- zinc atom replacing selenium in a free-standing 2H-WSe2 monolayer: r²SCAN+rVV10 (remark: not checked against measurements) neutral formation energy from hcp Zn and solid Se 3.70 eV